## PH(a) → H(a) + P(a) dissociation step on the Rh(211) facet
rev-vdW-DF2 results
remark: this method missed its lab check
activation barrier from the adsorbed reactant: 0.18 eV

## ZnInGaO4 [#160], P-on-Ga substitution
DD-RSH-CAM results
distance from the P atom to its nearest neighbour, O (charge +2): 1.60 Å
displacement of the P atom from the lattice site (charge +2): 0.03 Å

## CCHC* dissociation into CHC* and C* on Ru(0001)
rev-vdW-DF2 results
remark: this method missed its lab check
activation barrier from the adsorbed reactant: 0.91 eV

## hydroxyl-terminated monoclinic HfO2(-111) with 2.3 terminal and 2.3 bridged OH per nm², band of the antisymmetric N-C stretch of CH3 bonded to N (mixed with the rock of CH3 bonded to N; skeletal bend at Si bonded to two C, N and O; one mode per cell) at the reacting site after the step O-H* + SiMe2(NMe2)2 → O-SiMe2(NMe2)* + HNMe2, cell area 1.3 nm²
r2SCAN+rVV10 results
remark: such values missed their lab check in r2SCAN+rVV10; the product may have lower forms
harmonic wavenumber: 1034 cm-1

## silanol-terminated SiO2 (α-cristobalite, (101) face) with 4.9 single ≡Si–OH sites per nm², Cl atom (in ClF2; bonded to 2 F, and to O of the surface) of reacted ClF3 (split into ClF2HO (with OH from the slab, with no bond to the surface) and F (on Si)), θ = 0.61 nm⁻²
HSE06 ΔSCF on r2SCAN+rVV10 geometries results
remark: not checked against measurements; other products may be lower; less sure, as electrons probably drifted into a level that the hole pulls down
core-level Cl 2p3/2 binding-energy shift (relative to Cl bonded to 3 F in gaseous ClF3): -2.30 eV

## a-Al2O3 with a surface OH coverage of 7.2 per nm², reaction [C6H5N]H* + Mo(NtBu)2(NMe2)2 → [C6H5N]Mo(NtBu)2(NMe2)* + HNMe2 (Mo(NtBu)2(NMe2)2 = bis(tert-butylimido)bis(dimethylamido)molybdenum) at a full inhibitor layer of aniline (bound by aniline + OH* → C6H6N* + H2O; 4.5 per nm²), less one molecule per cell,, cell footprint 1.11 nm², gas pressure set to 10 Pa
transition-state theory on rev-vdW-DF2//r2SCAN+rVV10 results
remark: not checked against measurements; crowded by its periodic images; one patch of a glass that a learned potential made; the slab has a lower form; with estimated vibrations
log10 of the net rate per site in s⁻¹, ignoring competing reactions (150 °C): -31.9
log10 of the net rate per site in s⁻¹, ignoring competing reactions (250 °C): -26.9
log10 of the net rate per site in s⁻¹, ignoring competing reactions (350 °C): -23.5

## amorphous In-Ga-Zn oxide (In:Ga:Zn = 3:2:1), O atom (bonded to 1 In and 2 Ga; 3.12 Å from the defect) at interstitial H (charge -1; as a hydroxyl; nearest metals Zn at 2.3 Å, In at 2.5 Å, Ga at 2.6 Å, In at 2.8 Å and In at 3.4 Å)
DFT (r2SCAN) results
remark: such values missed their lab check; a learned potential made the glass; it may ionize in a larger cell; metals trap two of the electrons, and in HSE06 such forms are almost never as stable as charge +1
quadrupole coupling C_Q of ¹⁷O: 5.63 MHz
field-gradient asymmetry η: 0.14

## subsurface H migration toward the (100) surface of Cu, 1.7 at./nm² of H, subsurface-to-surface migration between the most stable sites, starting depth up to 2.15 Å, not corrected for tunneling
RPBE + harmonic transition-state theory on rescaled rev-vdW-DF2 geometries and vibrations results
log10 of the rate constant in s⁻¹ (200 °C): 9.4
log10 of the rate constant in s⁻¹ (300 °C): 10.0
log10 of the rate constant in s⁻¹ (400 °C): 10.5

## BH adsorbed on the W(110) surface
RPBE//rev-vdW-DF2 results
remark: the same calculation in rev-vdW-DF2 missed its lab check
formation energy (against BH3(g) and H2(g)): -1.70 eV

## Si, Fe at an interstitial site neighboring H at an interstitial site, charge 0, spin 3/2, about Cs symmetry, nucleus: Si with 4 Si at 2.36 to 2.39 Å and 1 Fe at 2.88 Å, 2.88 Å from the atom with the most spin, mean of 2 alike
PBEsol on HSE06 geometries results
remark: the isotropic part lacks core polarization
isotropic ²⁹Si hyperfine coupling a: -9.54 MHz
axial ²⁹Si hyperfine coupling b (A∥ = a + 2b): -0.74 MHz

## amorphous MgSiO3, reaction Si-O + NH3 → Si-NH2 + H-O of one molecule with one Si-O bond, lowest found in a search over such bonds
r2SCAN on r2SCAN+rVV10 geometries results
remark: barely checked against measurements; a learned potential made the glass; probably about 0.2 eV too low, to judge by coupled cluster on molecules; the search is unsure in glasses with a metal; the attacked bond doesn't fully break; a higher saddle may lie on the way
transition-state energy (relative to the free gas and the empty glass): 0.54 eV

## clean molybdenum (110) surface, ordered monolayer of the carboxylic acid C11H5F17O2 (R-COOH → RCOO* + ½ H2, R = 1H,1H,2H,2H-perfluorodecyl), grafting density 2.86 molecules/nm², 1 per simulation cell
rev-vdW-DF2 results
remark: this kind of calculation missed its lab check; a carboxylate has bent over, and binds through its carbon too
monolayer thickness (from the uncoated surface's top atom to the molecules', not counting H): 12.4 Å